Simulation summary

crystal, system, functional, remark, Fermi-referenced Pt 4f7/2 XPS binding energy calibrated to a single measured peak [eV], Pt 4f7/2 BE shift from the substrate signal [eV], initial-state term of ΔEB(Pt 4f7/2) relative to the substrate line [eV], "Pt 4f7/2 XPS shift due to final-state effects, measured from the substrate's own peak [eV]"
pristine platinum (111) substrate, "surface Pt atom (bonded to 9 Pt, and to Si of the adsorbate; 0.2 Å above the adsorbate-free surface's top heavy atom) beside the adsorbed product of the step SiMe3(NMe2) → SiMe3* + NMe2*, adsorbed at an areal density of 0.94/nm²", r2SCAN ΔSCF on r2SCAN+rVV10 geometries, "its lab check passed, but had no case like this; the program warned about the relaxation's electronic state; the product may have lower forms", 71.45, 0.39, -0.09, 0.48